Computed values

IrNi3Cu2 (P-3m1)
functional: MACE-MPA-0 (machine-learned potential)
E_form: 0.04 eV/atom

RhNi4Cu4 (I4/mmm)
functional: WC
remark: doubtful: it includes the strain energy of another functional's geometry
E_form: 0.07 eV/atom

Hf₃ZrS₈ (No. 166)
functional: rev-vdW-DF2
E_form: -1.72 eV/atom

La3Au2Ag3 (P-62m)
functional: optPBE-vdW
remark: doubtful: it includes the strain energy of another functional's geometry
E_form: -0.56 eV/atom

MgLaZn₂In (No. 119)
functional: r2SCAN meta-GGA
E_form: -0.43 eV/atom

CoPdNi2 (I-4m2)
functional: r2SCAN meta-GGA
remark: doubtful: it includes the strain energy of another functional's geometry
E_form: 0.05 eV/atom

Al2SeSTe (Cc)
functional: SevenNet-0 (machine-learned potential)
E_form: -0.86 eV/atom

ScTi₂N₂ (No. 71)
functional: DFT-LDA
remark: doubtful: it includes the strain energy of another functional's geometry
E_form: -1.88 eV/atom